DFT results

1. orthorhombic Pt₅PdFe₃Mn [No. 25]: DFT (PBEsol) (remark: not the ground state) mean atomic volume 13.9 A^3/atom
2. Ti2I5Br [Cm]: HSE06 hybrid DFT computed band-gap energy 2.14 eV
3. monoclinic SbSeCl [No. 6]: rVV10 mean atomic volume 30.0 A^3/atom
4. tetragonal CuFeAg₂P₂O₈ [No. 81]: r2SCAN+rVV10 highest spin moment of any atom 3.621 μB
5. rhombohedral Pt₄Mo [No. 166]: r2SCAN meta-GGA mean atomic volume 15.3 A^3/atom
6. Mn2Cd5Ga [Pbam]: HSE06 hybrid DFT mean atomic volume 20.1 A^3/atom
7. epsilon-Fe, up-up-down spin configuration: WC (remark: doubtful: it includes the strain energy of another functional's geometry) ΔE vs. the FM-start solution -0.02 meV per Fe atom
8. trigonal SiBi₄Te₇ [No. 164], ε_biax = +1.5% in the (0001) plane: SCAN computed Eg (direct) 0.439 eV
9. Co2PtPdNi4 [Pmm2]: MACE-MPA-0 (machine-learned potential) mean atomic volume 12.2 A^3/atom
10. rhombohedral CuRu₃Y₂ [No. 166]: HSE06 hybrid DFT (remark: doubtful: it includes the strain energy of another functional's geometry) formation enthalpy -0.31 eV per atom
11. orthorhombic Bi₂TeO₆ [No. 64], ε_biax = -3% in the (100) plane: HSE06 hybrid DFT computed Eg (direct) 2.944 eV
12. MgTiF6 [P-31c]: PET-MAD-S 1.6 (machine-learned potential) bulk modulus B 35 GPa
13. trigonal VAl₃C₂P₂ [No. 164]: r2SCAN meta-GGA formation enthalpy -0.22 eV per atom
14. trigonal Nb₃TiS₄Se₄ [No. 156]: rVV10 net magnetic moment μ 0.12 μB/atom
15. trigonal AlAsSiS [No. 156]: rev-vdW-DF2 elastic modulus C13 12.36 GPa, elastic modulus C33 29.28 GPa, elastic modulus C44 8.24 GPa, median photon energy hν for optical transitions 4.481 eV, ν_VRH 0.248
16. monoclinic NbTiO₄ [No. 12]: BEEF-vdW (remark: doubtful: it includes the strain energy of another functional's geometry) formation enthalpy -2.82 eV per atom
17. GeSc2S4 [Cccm]: PET-OMAD-S (machine-learned potential) bulk modulus B 71 GPa
18. cubic NbTaK₂O₆ [No. 225]: evGW0@r2SCAN computed band-gap energy 3.18 eV [lab value: KTa0.5Nb0.5O3 (alloy): band gap 3.6 eV]
19. trigonal Pt₄ZrSe₈Te₂ [No. 156], with the lattice vectors of VPt₄Se₈Te₂: DFT-LDA computed band-gap energy 0.00 eV
20. Rb3K2LiSb2 [R-3m]: HSE06 hybrid DFT mean atomic volume 40.1 A^3/atom
21. monoclinic Al₂HfF₈ [No. 12], ε_biax = +1% in the (010) plane: TM hole effective mass (harmonic mean over directions) 1.925 m_e
22. Sr6Ga2O [Fm-3m]: WC mean atomic volume 31.3 A^3/atom
23. tetragonal Mo₂CaBaO₈ [No. 82]: SCAN (remark: doubtful: it includes the strain energy of another functional's geometry) formation enthalpy -2.79 eV per atom
24. cubic PdScLiGe [No. 215]: r2SCAN meta-GGA formation enthalpy -0.54 eV per atom
25. Ti3VN4 [Cmmm], -0.75% biaxial strain in the (001) plane: rMS-RPBEl mean atomic volume 9.3 A^3/atom
26. cubic AlAg₂Ti [No. 225]: PET-OMat-S (machine-learned potential) (remark: without LO-TO splitting) highest Γ-point phonon frequency 222 cm-1
27. cubic GaCo₆MgC₂ [No. 225], uniaxial [111] strain of -3%: r2SCAN meta-GGA net magnetic moment μ 0.51 μB/atom
28. rhombohedral CdGeO₃ [No. 167], at 20 GPa: DFT (PBEsol) (remark: without LO-TO splitting) highest Γ-point phonon frequency 837 cm-1
29. Ag2Zn3Al3 [R32]: r2SCAN+SOC (remark: doubtful) DOS within ~0.2 eV of EF 0.173 states/eV per atom
30. monoclinic V₂WZrC₄ [No. 12]: BEEF-vdW DOS within ~0.2 eV of EF 0.449 states/eV per atom
31. orthorhombic Zn₆Au₈TiHf [No. 65]: MACE-MPA-0 (machine-learned potential) mean atomic volume 16.7 A^3/atom
32. monoclinic RhCs₃ClF₅ [No. 8]: vdW-DF-cx mean atomic volume 25.4 A^3/atom